DFT results

| crystal | space group | method | remark | result |
|---|---|---|---|---|
| Cs2Dy2US6 | C2/m | r²SCAN+rVV10 | 4f levels left out | hull distance 0.0 meV/atom; mass density 4.96 g/cm3; total mag. moment w/o 4f contribution 0.00 μB per formula unit; formation energy E_f calculated with spin–orbit coupling (SOC) -2.070 eV/atom |
| Sr2Mg3Rh2 | C2/m | r²SCAN | - | bulk modulus B0 47 GPa |
| Tl3Bi3NpS8 | R-3m | r²SCAN+rVV10 | - | in-plane (ab) hole effective mass 0.41 mₑ; m*h,∥c 0.70 mₑ |
| Y2ZrZn | P4/mmm | r²SCAN | - | electric field gradient Vzz at Zn -1.95 ×10²¹ V/m²; EFG asymmetry parameter η at the Zn site 0.00; absolute value of the nuclear quadrupole coupling constant of zinc 5.77 MHz; highest ν_NQR(Zn) 1.73 MHz |
| Pd12In3Sb | P4/mmm | r²SCAN | - | imaginary part of the dielectric constant due to interband transitions at 0.5 eV 49; imaginary part of the dielectric constant due to interband transitions at 0.75 eV 38; imaginary part of the dielectric constant due to interband transitions at 1 eV 33; imaginary part of the dielectric constant due to interband transitions at 1.25 eV 40; imaginary part of the dielectric constant due to interband transitions at 1.5 eV 44; imaginary part of the dielectric constant due to interband transitions at 2 eV 26 |
| Tm2Mo2C3 | C2/m | r²SCAN | - | imaginary part of the dielectric constant due to interband transitions at 3 eV 13; imaginary part of the dielectric constant due to interband transitions at 5 eV 8.6 |
| MgW2O6 | Pmn21 | r²SCAN+U | - | largest local spin moment inside an integration sphere 0.40 μB; mean spin-splitting energy over the uppermost 1 eV of the occupied bands 0.016 eV; mean spin-splitting energy over the first 1 eV of the unoccupied bands 0.021 eV; stabilization energy of the best altermagnetic state over the best competing magnetic state 3.3 meV per magnetic atom |
| MoCr2Pt9 | P4/mmm | r²SCAN | - | magnetic moment per atom 0.62 μB per atom |
| Ti12RhGa3 | P4/mmm | r²SCAN | - | electric field gradient Vzz at Rh -5.72 ×10²¹ V/m²; EFG asymmetry parameter η at the Rh site 0.00 |
| Ba3PbSn2O9 | P-3m1 | r²SCAN shifted to the HSE06 gap | - | RI (long-wavelength limit) 2.13; high-frequency dielectric constant ε∞ 4.55; RI at 589 nm 2.28; optical birefringence (λ → ∞) 0.005; refractive-index anisotropy at 589 nm 0.003; E_onset (direct absorption, α = 1/μm) 1.81 eV |
| Na4BaBr6 | Cmcm | r²SCAN+rVV10 | - | ⟨V_Bader⟩(Na) 9.5 Å3; ⟨V_Bader⟩(Ba) 27.1 Å3; ⟨V_Bader⟩(Br) 41.1 Å3 |
| Pd4Pt5Cu2 | C2/m | r²SCAN | - | ρλ product along the least favorable axis 12.7 ×10⁻¹⁶ Ω m² |
| KYGeS3 | P21/m | r²SCAN+rVV10 | - | electric field gradient Vzz at Ge -9.33 ×10²¹ V/m²; EFG asymmetry parameter η at the Ge site 0.22; absolute value of the nuclear quadrupole coupling constant of germanium 44.2 MHz; highest ν_NQR(Ge) 7.34 MHz |
| RbAc2NpO6(O2) | P2/m | r²SCAN | - | me* along a 2.0 mₑ |
| KCu4Se3 | P4/mmm | r²SCAN | - | optical reflectivity R at 450 nm 22 %; optical reflectivity R at 550 nm 22 %; optical reflectivity R at 633 nm 18 %; optical reflectivity R at 650 nm 19 % |
| Ti6Ru5Ir | Immm | r²SCAN | - | titanium 3d density of states at the Fermi energy per eV per titanium atom 0.31; ruthenium 4d density of states at the Fermi energy per eV per ruthenium atom 0.11; iridium 5d density of states at the Fermi energy per eV per iridium atom 0.12 |
| samarium hydroxysulfate (Sm(SO4)(OH)) | P21/c | r²SCAN | 4f levels left out | hull distance 0.0 meV/atom; mass density 4.91 g/cm3 |
| MgHf2Cu2 | P4/mbm | r²SCAN | - | computed band gap 0.00 eV |
| LaTaCo | P4/nmm | r²SCAN | - | volume per atom 20.9 A^3/atom |
| NbCrSi | P-62m | r²SCAN | - | ⟨V_Bader⟩(Nb) 14.8 Å3; ⟨V_Bader⟩(Cr) 11.8 Å3; ⟨V_Bader⟩(Si) 17.4 Å3 |
| K2Na3GaBr6 | C2/m | r²SCAN+rVV10 | - | ⟨V_Bader⟩(K) 20.9 Å3; ⟨V_Bader⟩(Na) 9.8 Å3; ⟨V_Bader⟩(Ga) 25.1 Å3; ⟨V_Bader⟩(Br) 42.6 Å3 |
| MgGaAlO4 | Imma | HSE | - | computed band gap 5.29 eV |
| V4FeRu | P4/mmm | r²SCAN | - | elastic constant C11 322 GPa; elastic constant C12 124 GPa; elastic constant C13 101 GPa; elastic constant C33 339 GPa; elastic constant C44 93.3 GPa; elastic constant C66 85.9 GPa |
| cubic dirubidium hexafluoromanganate | - | r²SCAN+U | - | ratio of bulk modulus to shear modulus 2.23; speed of sound (longitudinal) 3.01 km s⁻¹; transverse acoustic velocity 1.59 km s⁻¹; Debye velocity 1.78 km s⁻¹; Debye temperature 207 K; minimum lattice thermal conductivity 0.52 W m-1 K-1 |